DFT results

## Fm-3m AgBr(100) on P4/nmm BaHfN2(001)
r²SCAN+rVV10 results
W_sep: 1.20 J/m2
minimum interfacial distance: 2.26 angstrom
interface dipole potential: 4.13 eV

## monolayer PbO stacked on monolayer InSe
HSE06 with r²SCAN's spin-orbit shift results
computed band gap Eg of InSe: 2.39 eV
computed band gap Eg of PbO: 3.56 eV

## Fm-3m NaCl(100) on P-43m Cu3TaSe4(100)
r²SCAN+rVV10 results
minimum interfacial distance: 2.44 angstrom

## Si/Si0.71875Ge0.15625Sn0.125 heterojunction, strained to Si0.21875Ge0.78125 (001)
HSE06+SOC results
ΔEc (Si0.71875Ge0.15625Sn0.125 relative to Si): 0.399 eV
ΔEv (Si relative to Si0.71875Ge0.15625Sn0.125): -0.199 eV
computed band gap Eg of Si: 0.610 eV
computed band gap Eg of Si0.71875Ge0.15625Sn0.125: 0.809 eV